Calculated properties

According to HSEsol+SOC, the (10-10) face of Al6Cu3Sr2 (space group P-62m, hexagonal) (film 6.7 angstroms in thickness) (remark: doubtful) has a WF of 3.23 eV.

According to PBEsol+DMFT, Cr6FeMn (space group P4/mmm, tetragonal) has a maximum dynamically screened moment of a d shell in the paramagnetic state of 1.690 Bohr magnetons and a largest instantaneous d-shell moment m_inst of 2.450 Bohr magnetons.

At the r2SCAN level, the (11-20) surface of dhcp FeH (space group P63/mmc) (5.2 Å film) shows a magnetization M of 1.37 μ_B/atom.

At the BEEF-vdW level, a tin dopant on an indium site (Sn_In) (site 1 of 4) in ordered InSe0.5S0.5 (space group P6_3mc, hexagonal) (on 1 of 24 sublattice sites) (remark: doubtful: the moment doesn't fit the electron count, so bands are partly filled on this k-mesh) shows a cell spin magnetic moment of 0.871 Bohr magnetons and a max. atomic spin moment m_s of 0.143 Bohr magnetons.

At the r2SCAN level, the (110) face of Al3CoNi3Pt (space group P4mm, tetragonal) (film 8.0 angstroms in thickness) shows a WF of 4.93 eV.

According to r2SCAN, the (110) face of Co2SiTi (space group Fm-3m, cubic) (film 6.0 angstroms in thickness) has a surface energy σ of 2.44 J m-2.

At the r2SCAN level, Sn substituting for Al (site 1 of 2) in Zn3Al2Se6 (space group R3) (1 in 8) shows a cell spin magnetic moment of 1 Bohr magnetons and a max. atomic spin moment m_s of 0.176 Bohr magnetons.

At the HSE06 level, a neutral Sn vacancy in Zr5AgSn3 (space group P63/mcm) (36-atom cell, from the pure elements) (remark: doubtful: it includes the strain energy of another functional's geometry) shows an E_form of 3.27 eV.

At the r2SCAN+D3(BJ)-ATM level, the (0001) face of Mg3YZn3 (space group P6_3/m, hexagonal) (film 4.5 angstroms in thickness) shows a WF of 3.96 eV.

At the MACE-MPA-0+D3(BJ) (machine-learned potential) level, Li2H8AsPC2O6 (space group P2_1, monoclinic) shows a cell volume per atom of 10.6 Å3/atom.

At the r2SCAN level, neutral antisite germanium on the tellurium sublattice (Ge_Te) (site 2 of 2) in BiGe3Sc8Te4 (space group R-3m, rhombohedral) (32-atom simulation cell) shows a mean outward relaxation of the nearest neighbours around the defect of -0.192 Å and a maximum displacement of a host atom from its unrelaxed position of 0.204 Å.

At the PBEsol level, the (11-20) face of Ba2NiP (space group R3m, rhombohedral) (film 4.1 angstroms in thickness) shows a mean distance to the closest neighbouring atom of 2.573 Å, a z_max − z_min of the slab's atomic positions of 2.457 Å and a minimum nearest-neighbour distance of 2.180 Å.